DFT results

DFT-r2SCAN gives Mg4GeSi (#123) (temp. 600 K) a lattice thermal conductivity (k_L) of 3.8 W/(m K), an isotopically pure lattice thermal conductivity of 3.9 W/(m K), a κ_ph with boundary scattering for 100 nm grains of 3.1 W/(m K), a thermal diffusivity of the lattice of 2.0 mm²/s, a C_V/V of 1.89 MJ/(m³ K) and a C_v-weighted anharmonic phonon linewidth as % of frequency of 2.9.

DFT-r2SCAN predicts that atacamite Cu2(OH)3Cl (temp. 300 K) has a median phonon MFP for thermal transport of 29 nm, a median heat-carrier speed of 2.7 km/s and a median phonon lifetime (heat-carrying modes) of 8.2 ps.

DFT-r2SCAN gives defect chalcopyrite HgGa2S4 (I-4) a mean on-site interatomic force constant (IFC) for Hg of 71 N/m, a mean on-site interatomic force constant (IFC) for Ga of 181 N/m and a mean on-site interatomic force constant (IFC) for S of 144 N/m.

DFT-r2SCAN predicts that CaY4S7 (#8) (temp. 300 K) has a phonon frequency below which 50% of the heat is carried for a grain size of 100 nm of 83 cm-1 and a phonon frequency below which 90% of the heat is carried for a grain size of 100 nm of 201 cm-1.